With DFT (LDA), we obtain for the Ta-Mo-W compound TaMo₅W₃ [Imm2] (remark: doubtful: it includes the strain energy of another functional's geometry) a formation energy per atom of -0.04 eV atom⁻¹.
With DFT-r2SCAN, we obtain for Sc3RhCu2 [P-3m1] a formation energy per atom of -0.55 eV atom⁻¹.
Calculations on the potassium gold gallium telluride KAuGa₂Te₄ [I-4] with PET-OMat-S (machine-learned potential) (remark: doubtful: it relaxed to a cell whose proportions differ from the given one's by over 8%) yield a formation energy per atom of -0.37 eV atom⁻¹.
Calculations on WMn2Si [Fm-3m] with DFT-r2SCAN (remark: doubtful: it includes the strain energy of another functional's geometry) yield a formation energy per atom of -0.13 eV atom⁻¹.